Computed values

1. surface step cyclo[C(CCH2)CHCHCHCH]* → cyclo[C(CCH2)CCHCHCH]* + H* on the Ru/Si-terminated CsCl-type RuSi(110) surface: harmonic transition-state theory on rev-vdW-DF2 (remark: this method missed its lab check on barriers; the barrier may be too low, as DFT didn't follow the whole path) log10 of the forward rate constant in s⁻¹ (200 °C) 5.1, log10 of the forward rate constant in s⁻¹ (300 °C) 6.7, log10 of the forward rate constant in s⁻¹ (400 °C) 7.8, log10 of the backward rate constant in s⁻¹ (300 °C, per site at unit coverages) 4.3, log10 of the reaction probability per collision from the gas (300 °C) 0.0
2. the reaction HCHO* → CH2* + O* on Si-terminated tetragonal WSi2(112): harmonic transition-state theory on optB88-vdW//rev-vdW-DF2 (remark: the same calculation in rev-vdW-DF2 missed its lab check on barriers; the surface itself rearranges) log10 of the forward rate constant in s⁻¹ (200 °C) 5.5, log10 of the forward rate constant in s⁻¹ (300 °C) 6.9, log10 of the forward rate constant in s⁻¹ (400 °C) 7.8, log10 of the backward rate constant in s⁻¹ (300 °C, per site at unit coverages) -1.3, log10 of the reaction probability per collision from the gas (300 °C) 0.0
3. Ru(CH2CHCH2)2* fragmentation step giving Ru(CH2CHCH2)* + CH2CHCH2* on an Ru(0001) slab: harmonic transition-state theory on rev-vdW-DF2 (remark: this method missed its lab check on barriers; the barrier may be far too high, as the path may not begin at the reactant's lowest pose) log10 of the forward rate constant in s⁻¹ (200 °C) 6.5, log10 of the forward rate constant in s⁻¹ (300 °C) 7.7, log10 of the forward rate constant in s⁻¹ (400 °C) 8.5, log10 of the backward rate constant in s⁻¹ (300 °C, per site at unit coverages) 5.7
4. dissociation of adsorbed CH3CCHCCH2 into adsorbed CH3CCHCCH and H on the Al/Co-terminated CoAl(110) surface: harmonic transition-state theory on r2SCAN+rVV10//rev-vdW-DF2 (remark: the same calculation in rev-vdW-DF2 missed its lab check on barriers; the slab's lower magnetic state isn't used) log10 of the forward rate constant in s⁻¹ (200 °C) 12.9, log10 of the forward rate constant in s⁻¹ (300 °C) 12.9, log10 of the forward rate constant in s⁻¹ (400 °C) 13.0, log10 of the backward rate constant in s⁻¹ (300 °C, per site at unit coverages) 4.2
5. conversion of adsorbed CH3N(C)CH2 and adsorbed oxygen into adsorbed CH3N(C)CH and adsorbed OH on W(110): harmonic transition-state theory on RPBE//rev-vdW-DF2 log10 of the forward rate constant in s⁻¹ (200 °C, per site at unit coverages) -2.9, log10 of the forward rate constant in s⁻¹ (300 °C, per site at unit coverages) -0.1, log10 of the forward rate constant in s⁻¹ (400 °C, per site at unit coverages) 1.9, log10 of the backward rate constant in s⁻¹ (300 °C, per site at unit coverages) 7.4
6. cyclo[CH2CH2CH2CH2CH2CH]* → cyclo[CH2CH2CH2CH2CHCH]* + H* on Rh(111): harmonic transition-state theory on r2SCAN+rVV10//rev-vdW-DF2 (remark: the same calculation in rev-vdW-DF2 missed its lab check on barriers; the slab's lower magnetic state isn't used) log10 of the forward rate constant in s⁻¹ (200 °C) 8.2, log10 of the forward rate constant in s⁻¹ (300 °C) 9.0, log10 of the forward rate constant in s⁻¹ (400 °C) 9.6, log10 of the backward rate constant in s⁻¹ (300 °C, per site at unit coverages) 4.2
7. surface decomposition of SiF2I2* to SiFI2* + F* on the Si termination of NiSi2(111): harmonic transition-state theory on RPBE//rev-vdW-DF2 (remark: only an estimate, as no saddle converged; the reactant is unbound in this method, so this means little) log10 of the forward rate constant in s⁻¹ (200 °C) 4.8, log10 of the forward rate constant in s⁻¹ (300 °C) 6.2, log10 of the forward rate constant in s⁻¹ (400 °C) 7.1
8. reaction NiO(Cp)* → NiO* + (Cp)* on Ni(111): harmonic transition-state theory on rev-vdW-DF2 (remark: this method missed its lab check on barriers) log10 of the forward rate constant in s⁻¹ (200 °C) 8.2, log10 of the forward rate constant in s⁻¹ (300 °C) 9.0, log10 of the forward rate constant in s⁻¹ (400 °C) 9.6, log10 of the backward rate constant in s⁻¹ (300 °C, per site at unit coverages) 10.4
9. dissociation of adsorbed CH3O into adsorbed CH3 and O on the Co/Si-terminated CoSi(100) surface: harmonic transition-state theory on optB88-vdW//rev-vdW-DF2 (remark: the same calculation in rev-vdW-DF2 missed its lab check on barriers) log10 of the forward rate constant in s⁻¹ (200 °C) -1.8, log10 of the forward rate constant in s⁻¹ (300 °C) 0.8, log10 of the forward rate constant in s⁻¹ (400 °C) 2.7, log10 of the backward rate constant in s⁻¹ (300 °C, per site at unit coverages) -3.2
10. reaction MoH(NH3)Cp2* → MoHCp2* + NH3* on Mo/N-terminated β-Mo2N(001): harmonic transition-state theory on rev-vdW-DF2 (remark: this method missed its lab check on barriers) log10 of the forward rate constant in s⁻¹ (200 °C) 7.8, log10 of the forward rate constant in s⁻¹ (300 °C) 8.9, log10 of the forward rate constant in s⁻¹ (400 °C) 9.6
11. I transfer from adsorbed SiIN(CH3)2 to the Si/Ti-terminated C54-TiSi2(131) surface (unit cell with a < b < c) to give SiN(CH3)2* and I*: harmonic transition-state theory on r2SCAN+rVV10//rev-vdW-DF2 (remark: the same calculation in rev-vdW-DF2 missed its lab check on barriers; a bond is so stretched that an adsorbate may be little more than its pieces; the barrier may be far too high, as the path may not begin at the reactant's lowest pose; the path may not begin at the reactant's pose; the saddle is mainly another motion than the bond's breaking) log10 of the forward rate constant in s⁻¹ (200 °C) -2.5, log10 of the forward rate constant in s⁻¹ (300 °C) 0.1, log10 of the forward rate constant in s⁻¹ (400 °C) 2.0
12. elementary step Ta(NH3)Cl3(ad) → TaCl3(ad) + NH3(ad) on ε-TaN(10-11) terminated by N atoms: harmonic transition-state theory on rev-vdW-DF2 (remark: this method missed its lab check on barriers) log10 of the forward rate constant in s⁻¹ (200 °C) 3.2, log10 of the forward rate constant in s⁻¹ (300 °C) 4.9, log10 of the forward rate constant in s⁻¹ (400 °C) 6.1, log10 of the backward rate constant in s⁻¹ (300 °C, per site at unit coverages) 0.4
13. TaCl_ads + H_ads -> Ta_ads + HCl_ads on TaSi2(10-12) (Si-terminated): harmonic transition-state theory on RPBE//rev-vdW-DF2 log10 of the forward rate constant in s⁻¹ (200 °C, per site at unit coverages) -18.3, log10 of the forward rate constant in s⁻¹ (300 °C, per site at unit coverages) -12.8, log10 of the forward rate constant in s⁻¹ (400 °C, per site at unit coverages) -9.0, log10 of the backward rate constant in s⁻¹ (300 °C, per site at unit coverages) 8.9
14. CH3C(ads) → CH2C(ads) + H(ads) on the Cu(111) surface: harmonic transition-state theory on RPBE//rev-vdW-DF2 log10 of the forward rate constant in s⁻¹ (200 °C) -0.7, log10 of the forward rate constant in s⁻¹ (300 °C) 1.6, log10 of the forward rate constant in s⁻¹ (400 °C) 3.2, log10 of the backward rate constant in s⁻¹ (300 °C, per site at unit coverages) 4.4
15. surface reaction CCN_ads → CN_ads + C_ads at the Al/Ir-terminated (110) surface of IrAl: harmonic transition-state theory on RPBE//rev-vdW-DF2 (remark: the surface itself rearranges) log10 of the forward rate constant in s⁻¹ (200 °C) -2.5, log10 of the forward rate constant in s⁻¹ (300 °C) 0.2, log10 of the forward rate constant in s⁻¹ (400 °C) 2.0, log10 of the backward rate constant in s⁻¹ (300 °C, per site at unit coverages) 3.4
16. elementary step Al(N(CH3)2)3Cl* → Al(N(CH3)2)3* + Cl* over the Al–Ni-terminated (110) surface of NiAl: harmonic transition-state theory on optB88-vdW//rev-vdW-DF2 (remark: the same calculation in rev-vdW-DF2 missed its lab check on barriers) log10 of the forward rate constant in s⁻¹ (200 °C) 7.1, log10 of the forward rate constant in s⁻¹ (300 °C) 8.4, log10 of the forward rate constant in s⁻¹ (400 °C) 9.2, log10 of the backward rate constant in s⁻¹ (300 °C, per site at unit coverages) 5.8
17. the reaction Ti(NH2)Cl2* → TiCl2* + NH2* on N/Ti-terminated TiN(100): harmonic transition-state theory on rev-vdW-DF2 (remark: this method missed its lab check on barriers) log10 of the forward rate constant in s⁻¹ (200 °C) -1.7, log10 of the forward rate constant in s⁻¹ (300 °C) 0.8, log10 of the forward rate constant in s⁻¹ (400 °C) 2.6, log10 of the backward rate constant in s⁻¹ (300 °C, per site at unit coverages) 10.3
18. SiCl3CH2CHCH2_ad → SiCl2CH2CHCH2_ad + Cl_ad on RhSi(011) (MnP-type, Si-terminated, axes b < a < c): harmonic transition-state theory on rev-vdW-DF2 (remark: this method missed its lab check on barriers) log10 of the forward rate constant in s⁻¹ (200 °C) 3.0, log10 of the forward rate constant in s⁻¹ (300 °C) 4.7, log10 of the forward rate constant in s⁻¹ (400 °C) 6.0, log10 of the backward rate constant in s⁻¹ (300 °C, per site at unit coverages) -6.8, log10 of the reaction probability per collision from the gas (300 °C) -5.3
19. conversion of adsorbed HCOOH and adsorbed chlorine into adsorbed HCOO and adsorbed HCl on Mo(111): harmonic transition-state theory on optB88-vdW//rev-vdW-DF2 (remark: the same calculation in rev-vdW-DF2 missed its lab check on barriers; freeing the products takes more than this barrier; no saddle, and the path may rise further; a reactant or product has no intact minimum) log10 of the forward rate constant in s⁻¹ (200 °C, per site at unit coverages) 1.2, log10 of the forward rate constant in s⁻¹ (300 °C, per site at unit coverages) 3.2, log10 of the forward rate constant in s⁻¹ (400 °C, per site at unit coverages) 4.5
20. elementary step Hf(HCl)NCl2* → HfNCl2* + HCl* on HfN(100) with mixed Hf/N termination: harmonic transition-state theory on optB88-vdW//rev-vdW-DF2 (remark: the same calculation in rev-vdW-DF2 missed its lab check on barriers; freeing the products takes more than this barrier; a reactant or product has no intact minimum) log10 of the forward rate constant in s⁻¹ (200 °C) 11.9, log10 of the forward rate constant in s⁻¹ (300 °C) 12.0, log10 of the forward rate constant in s⁻¹ (400 °C) 12.1
21. CH2CHCH(ads) → CH2CHC(ads) + H(ads) on the Ir(211) surface: harmonic transition-state theory on rev-vdW-DF2 (remark: this method missed its lab check on barriers) log10 of the forward rate constant in s⁻¹ (200 °C) 5.2, log10 of the forward rate constant in s⁻¹ (300 °C) 6.6, log10 of the forward rate constant in s⁻¹ (400 °C) 7.6, log10 of the backward rate constant in s⁻¹ (300 °C, per site at unit coverages) 2.8
22. Al(CH3)I2(ads) → Al(CH3)I(ads) + I(ads) on Al-terminated θ-phase CuAl2(001): harmonic transition-state theory on optB88-vdW//rev-vdW-DF2 (remark: the same calculation in rev-vdW-DF2 missed its lab check on barriers) log10 of the forward rate constant in s⁻¹ (200 °C) 10.5, log10 of the forward rate constant in s⁻¹ (300 °C) 10.9, log10 of the forward rate constant in s⁻¹ (400 °C) 11.2, log10 of the backward rate constant in s⁻¹ (300 °C, per site at unit coverages) 11.3, log10 of the reaction probability per collision from the gas (300 °C) 0.0
23. dissociation of adsorbed CH3I into adsorbed CH3 and I on the Al/Rh-terminated RhAl(110) surface: harmonic transition-state theory on r2SCAN+rVV10//rev-vdW-DF2 (remark: the same calculation in rev-vdW-DF2 missed its lab check on barriers) log10 of the forward rate constant in s⁻¹ (200 °C) 7.2, log10 of the forward rate constant in s⁻¹ (300 °C) 8.2, log10 of the forward rate constant in s⁻¹ (400 °C) 8.9, log10 of the backward rate constant in s⁻¹ (300 °C, per site at unit coverages) -4.0, log10 of the reaction probability per collision from the gas (300 °C) 0.0
24. surface decomposition of AlCl3F* to AlCl3* + F* on the Al termination of RuAl(100): harmonic transition-state theory on r2SCAN+rVV10//rev-vdW-DF2 (remark: the same calculation in rev-vdW-DF2 missed its lab check on barriers) log10 of the forward rate constant in s⁻¹ (200 °C) 4.7, log10 of the forward rate constant in s⁻¹ (300 °C) 6.2, log10 of the forward rate constant in s⁻¹ (400 °C) 7.3, log10 of the backward rate constant in s⁻¹ (300 °C, per site at unit coverages) 9.7
25. the reaction SiI2N(C(CH3)(NCH3))(CH3)* → SiIN(C(CH3)(NCH3))(CH3)* + I* on Ni-terminated δ-Ni2Si(100) (axes b < a < c): harmonic transition-state theory on r2SCAN+rVV10//rev-vdW-DF2 (remark: the same calculation in rev-vdW-DF2 missed its lab check on barriers) log10 of the forward rate constant in s⁻¹ (200 °C) 11.6, log10 of the forward rate constant in s⁻¹ (300 °C) 11.8, log10 of the forward rate constant in s⁻¹ (400 °C) 11.9
26. splitting of Al(CH3)2ClF* into Al(CH3)ClF* and CH3* on the Al3Ti(110) surface with aluminum as the outermost layer: harmonic transition-state theory on r2SCAN+rVV10//rev-vdW-DF2 (remark: the same calculation in rev-vdW-DF2 missed its lab check on barriers) log10 of the forward rate constant in s⁻¹ (200 °C) 2.1, log10 of the forward rate constant in s⁻¹ (300 °C) 3.7, log10 of the forward rate constant in s⁻¹ (400 °C) 4.9, log10 of the backward rate constant in s⁻¹ (300 °C, per site at unit coverages) 2.3
27. decomposition of adsorbed SiH3F to adsorbed SiH2F and adsorbed H on the silicon-terminated (10-11) face of hexagonal MoSi2: harmonic transition-state theory on rev-vdW-DF2 (remark: this method missed its lab check on barriers; the saddle is mainly another motion than the bond's breaking) log10 of the forward rate constant in s⁻¹ (200 °C) 9.4, log10 of the forward rate constant in s⁻¹ (300 °C) 9.8, log10 of the forward rate constant in s⁻¹ (400 °C) 10.1, log10 of the reaction probability per collision from the gas (300 °C) -2.9
28. surface decomposition of SiClI* to SiI* + Cl* on the Si termination of Mo3Si(110): harmonic transition-state theory on rev-vdW-DF2 (remark: this method missed its lab check on barriers) log10 of the forward rate constant in s⁻¹ (200 °C) 7.0, log10 of the forward rate constant in s⁻¹ (300 °C) 7.9, log10 of the forward rate constant in s⁻¹ (400 °C) 8.6, log10 of the backward rate constant in s⁻¹ (300 °C, per site at unit coverages) 9.3
29. reaction Sc(Me-amd)* → Sc* + Me-amd* on Al/Sc-terminated Al3Sc(111), Me-amd: N,N'-dimethylacetamidinate: harmonic transition-state theory on optB88-vdW//rev-vdW-DF2 (remark: the same calculation in rev-vdW-DF2 missed its lab check on barriers) log10 of the forward rate constant in s⁻¹ (200 °C) -6.7, log10 of the forward rate constant in s⁻¹ (300 °C) -3.5, log10 of the forward rate constant in s⁻¹ (400 °C) -1.3, log10 of the backward rate constant in s⁻¹ (300 °C, per site at unit coverages) 6.9